Calculated properties

Compound	Space group	Method	Result
P2Se3SiY6	C2/m, No. 12	r²SCAN	principal EFG component Vzz at the Si site 0.11 ×10²¹ V/m²; ηQ(Si) 0.51; principal EFG component Vzz at the P site 0.47 ×10²¹ V/m²; ηQ(P) 0.50
Cs4Pa3UO12	Im-3m	r²SCAN	principal EFG component Vzz at the Cs site -1.37 ×10²¹ V/m²; ηQ(Cs) 0.00; size of the Cs NMR quadrupolar coupling CQ 0.114 MHz; frequency of the uppermost Cs NQR line 0.024 MHz; principal EFG component Vzz at the U site 0.00 ×10²¹ V/m²